DFT (r2SCAN) run on Ti6CoSb2 in P-62m finished: D(E_F) with spin-orbit interaction = 0.58 per eV per atom
DFT (r2SCAN) run on Ba3RhAu in P21/m finished: barium 5d density of states at the Fermi energy per eV per barium atom = 0.81, rhodium 4d density of states at the Fermi energy per eV per rhodium atom = 0.80, gold 5d density of states at the Fermi energy per eV per gold atom = 0.041
r2SCAN+rVV10 run on Cs2NaAsBr6 in Fm-3m finished: heat of formation = -1.41 eV/atom
DFT (r2SCAN) run on Y3Mg3Pt2Au in P-62m finished: reflectance at 450 nm = 54 %, reflectance at 550 nm = 61 %, reflectance at 633 nm = 56 %, reflectance at 650 nm = 54 %
r2SCAN+rVV10 run on Na4In3SbSe8 in R-3m finished: heat of formation = -0.94 eV/atom
DFT (r2SCAN) run on Au3GeP7 in P21/m finished: resistivity–mean free path product along the worst axis = 232 ×10⁻¹⁶ Ω m²
DFT (r2SCAN) run on La3Pd4Ga4 in Immm finished: Bader partial charge averaged over La sites = 1.56 e, Bader partial charge averaged over Pd sites = -0.94 e, Bader partial charge averaged over Ga sites = -0.23 e
DFT (r2SCAN) run on Ca3NCl3 in P21/m finished: nearest-neighbour bond length d(Ca–N) = 2.43 angstrom, nearest-neighbour bond length d(Ca–Cl) = 2.68 angstrom
r2SCAN shifted to the HSE06 gap run on Na3HfV2S6 in C2/m finished: coefficient of direct absorption for 589 nm light = 0.23 per μm, photovoltaic efficiency limit of a 0.5 μm film from direct optical transitions = 21.5 %
r2SCAN shifted to the HSE06 gap run on Rb3Ga2F9 in P63/mmc finished: n_o(589 nm) = 1.42, n_c(589 nm) = 1.43
DFT (r2SCAN) run on FePt12Zn3 in P4/mmm finished: Bader partial charge averaged over Fe sites = 1.06 e, Bader partial charge averaged over Pt sites = -0.29 e, Bader partial charge averaged over Zn sites = 0.81 e
DFT (r2SCAN) run on ordered Ba0.75Sr0.25Ag in Pmm2 finished: hyperbolic bandwidth = 0.00 eV, average interband ε₂ between 800 and 2500 nm = 25